According to HISS, interstitial C at the interfaces of SiO₂ with both polar surfaces of 4H-SiC (0.5 Å into the 4H-SiC from interface 1, the Si face, (0001), of 4H-SiC against SiO2, bonded to 2 C + 1 Si at charge +2, bonded to 1 C + 3 Si at charge -2, Fermi level at the VBM of 4H-SiC, against graphite) (remark: one site in one model; a lower state of another sort isn't counted; not checked against measurements) has a formation energy (charge -1) of 7.90 eV.

According to r²SCAN+rVV10//rev-vdW-DF2, Rh(211) with adsorbed SiOC(CF₃)(CHC(CF₃)(O)) (remark: the same calculation in rev-vdW-DF2 missed its lab check; the slab's lower magnetic state isn't used) has a formation energy (against H2O(g), CH4(g), SiH4(g), HF(g) and H2(g)) of 5.29 eV.

At the HSE06 (relaxed in HSE06) level, the nitrogen-on-oxygen substitutional defect in InGaZnO₄ (amorphous, 3 K/ps cooling) (at an O site originally bonded to Ga at 1.85 Å, Zn at 1.97 Å, Zn at 2.14 Å, In at 2.21 Å, Fermi level at the conduction band minimum, against ½N2 and ½O2) (remark: a learned potential made the glass; not checked against measurements, and a related check on crystals missed; one site in one model) shows a formation energy (charge 0) of 4.67 eV and a formation energy (charge -1) of 3.67 eV.

According to RPBE//rev-vdW-DF2, Co(NO) adsorbed on the Al/Co-terminated CoAl(110) surface (remark: the same calculation in rev-vdW-DF2 missed its lab check) has a formation energy (against Co(s), NH3(g), H2O(g) and H2(g)) of 2.60 eV.

At the hybrid DFT (HSE06) level, a water molecule taken up intact or as two OH groups by an amorphous oxide of indium, gallium and zinc in the atomic ratio 5:1:3 (at a site beside a void where it rests at charge 0 as two hydroxyls, with O bonded to In at 2.11 Å, Zn at 2.12 Å, In at 2.28 Å, and O bonded to Zn at 2.13 Å, In at 2.28 Å, Zn at 2.37 Å, Zn at 2.50 Å, Fermi level at the conduction band minimum, against water vapour) (remark: a learned potential made the glass; not checked against measurements, and a related check on crystals missed; without dispersion; one site in one model) shows a formation energy (charge 0) of -1.40 eV.

According to optB88-vdW//rev-vdW-DF2, Ti(cyclo[CCHCHCHCH])Cp adsorbed on N/Ti-terminated TiN(100) (remark: the same calculation in rev-vdW-DF2 missed its lab check) has a formation energy (against Ti(s), CH4(g) and H2(g)) of 9.47 eV.

At the rev-vdW-DF2 level, adsorbed SiH₂N(CH₃)₂ on Si-terminated NbSi₂(10-12) (remark: this method missed its lab check) shows a formation energy (against CH4(g), NH3(g), SiH4(g) and H2(g)) of -0.09 eV.

According to HISS, a-Ga-Zn-O (Ga:Zn = 5:1) containing an O_i defect (at a site where it rests at charge 0 as a peroxide ion, with O bonded to Ga at 1.89 Å, and O bonded to Ga at 1.93 Å, Ga at 1.96 Å, Fermi level at the conduction band minimum, against ½O2) (remark: a learned potential made the glass; not checked against measurements, and a related check on crystals missed; one site in one model) has a formation energy (charge 0) of 0.90 eV and a formation energy (charge -2) of -2.58 eV.

According to hybrid DFT (HSE06), an O vacancy with one H inside, in amorphous InGaO (cation ratio In:Ga = 2:1) (mean over 3 sites with 1 In + 2 Ga around the site, Fermi level at the conduction band minimum, against ½O2 and ½H2) (remark: a learned potential made the glass; not checked against measurements; some of its traps are shallow in r2SCAN, and may ionise in a larger cell) has a formation energy (charge -1) of 5.10 eV.

At the rev-vdW-DF2 level, the Ru(CH₂C(CH)CH₂) moiety bound to the (10-15) face of elemental ruthenium (remark: this method missed its lab check) shows a formation energy (against Ru(s), CH4(g) and H2(g)) of 2.83 eV.

According to rev-vdW-DF2, Ir(C₂H₅)Cl₂/Ir(111) (remark: this method missed its lab check; some starts fell apart, so it may be short-lived) has a formation energy (against Ir(s), CH4(g), HCl(g) and H2(g)) of 0.26 eV.

At the rev-vdW-DF2 level, CH₃NH adsorbed on the Si/Ti-terminated Ti₅Si₃(0001) surface (remark: this method missed its lab check; the program warned about an electronic state) shows a formation energy (against CH4(g), NH3(g) and H2(g)) of -0.80 eV.

According to r²SCAN+rVV10//rev-vdW-DF2, Al(CH3CH(CH2)CH3)I adsorbed on Al-terminated θ-CuAl2(001) (remark: the same calculation in rev-vdW-DF2 missed its lab check) has a formation energy (against Al(s), CH4(g), HI(g) and H2(g)) of 0.58 eV.

At the RPBE//rev-vdW-DF2 level, Al(CH₃CH(CH₂)CH₃)Cl* on Al-terminated Al₃Ti(110) (remark: the same calculation in rev-vdW-DF2 missed its lab check) shows a formation energy (against Al(s), CH4(g), HCl(g) and H2(g)) of 1.48 eV.

According to optB88-vdW//rev-vdW-DF2, CH₃C(CH₂)(CH₃)N/Mo(111) (remark: the same calculation in rev-vdW-DF2 missed its lab check) has a formation energy (against CH4(g), NH3(g) and H2(g)) of 1.80 eV.

At the optB88-vdW//rev-vdW-DF2 level, SiHI(ads) on Si-terminated WSi₂(112), tetragonal phase (remark: the same calculation in rev-vdW-DF2 missed its lab check) shows a formation energy (against SiH4(g), HI(g) and H2(g)) of -1.59 eV.